Simulation summary

Calculations on rhodium diarsenide(100) (P2$_{1}$/c, No. 14) with r2SCAN meta-GGA yield an ionization potential of 5.24 eV.

With DD-r2SCANH with spin-orbit coupling, we obtain for zinc tantalate (P321, No. 150) a calculated band gap of 5.62 eV. Experiment gives ZnTa2O6 (Pbcn) a band gap of 4.36 eV.